2H-YCuO<sub>2</sub> [P6<sub>3</sub>/mmc], +1.6% uniaxial strain along [0001], other dimensions held | DFT-PBEsol | wavenumber of the lowest-lying optical phonon at the Brillouin zone centre (negative if imaginary): 44.08 cm-1 | relative permittivity ε<sub>r</sub> (electronic contribution, averaged over directions): 5.028 | long-wavelength index of refraction (isotropic average): 2.242 | optical birefringence (extraordinary minus ordinary): -0.119
ilmenite-type magnesium metagermanate, -3% biaxial strain in the (10-10) plane | OFR2 | strain-induced change in total energy: 20.23 meV per atom | average in-plane stress (tensile positive): -11.21 GPa
BeZnSe<sub>2</sub> [P3m1], -3% uniaxial strain along [0001] | DFT-HSE06 | calculated direct gap E<sub>g</sub>,dir: 3.592 eV
CuHg<sub>2</sub>InTe<sub>4</sub> [Cm], +2.4% biaxial strain in the (010) plane | MACE-MPA-0 (machine-learned potential) | average volume per atom: 35.0 Å³/atom
Mg<sub>2</sub>Pb<sub>2</sub>SnS<sub>5</sub> [R3m], -2.4% uniaxial strain along [0001] | DFT-HSE06 | calculated energy gap: 0.91 eV
TiNbMoCu5 [P4/mmm] | PET-OMat-S (machine-learned potential) (remark: without LO-TO splitting) | highest phonon wavenumber at q = 0 (without LO–TO splitting): 250 cm-1
TaMoW2 [Fm-3m] | SevenNet-0 (machine-learned potential) | longitudinal wave speed c<sub>L</sub> in a polycrystal: 4.387 km/s | v<sub>t</sub> (polycrystal): 1.420 km/s | Debye characteristic temperature from elastic data: 188.8 K
InLaPt4 [F-43m] | DFT-HSE06 (remark: doubtful: it includes the strain energy of another functional's geometry) | heat of formation: -0.97 eV per atom